LDA predicts that lanthanum and niobium co-doped ZrO₂, monoclinic P21/c polymorph, 3.12% and 3.12% of cation sites respectively (zero stress, one Zr₃₀LaNbO₆₄ special quasirandom structure (SQS)) (remark: not checked against measurements) has a calculated band gap (counting any defect levels) of 3.11 eV.